First-principles data

| compound | symmetry | system | functional | electron affinity (EA) [eV] |
|---|---|---|---|---|
| CoK6S4(11-20) slab | P63mc | terminated by K over KS, from the bulk band edges | DFT-HSE06 | 0.2 |